DFT results

## Ca1 In4 Pd1(150) surface in No. 63
DFT-r2SCAN results
workfunction: 3.9 eV

## Nb2 O11 Sr6(11̄3) surface in No. 1
DFT-r2SCAN results
surface formation energy: 1.0 J/m²

## α-hafnium oxyphosphate
AMSET (on r2SCAN's bands) results
electron mobility in the photodiode: 6.5 cm² V⁻¹ s⁻¹
μp in the photodiode: 2.9 cm² V⁻¹ s⁻¹

## alpha-tin(II) oxide
r2SCAN+rVV10, with independent particles results
k (film, λ = 365 nm): 1.61
365 nm refractive index (RI) of the film: 3.17

## Cr5 O24 P6 Zn2 in No. 2
Boltzmann equation in r2SCAN+U results
remark: without scattering by spins
κ_lat anisotropy ratio (max/min) at 300 K from BTE calculations using r2SCAN with a Hubbard U correction: 1.19
smallest principal value of the lattice thermal conductivity tensor at 300 K from the Boltzmann transport equation with r²SCAN+U: 4.51 W/mK
κl,avg (300 K, phonon BTE, r2SCAN+U): 5.01 W/mK
mean phonon thermal conductivity κph at 300 K and 50 nm grain size calculated using r2SCAN with a Hubbard U correction: 2.8 W/mK

## chalcopyrite CuGaTe2 in I-42d
HSE06+D3 results
calculated band gap: 1.6 eV
expt.: band gap 1.24 eV (chalcopyrite)

## Hf2 N3 Ti2 in No. 12
DFT-r2SCAN results
mean atomic volume: 12 Å³ per atom

## Ge3 Ta5 in No. 140
DFT-r2SCAN results
mean atomic volume: 16 Å³ per atom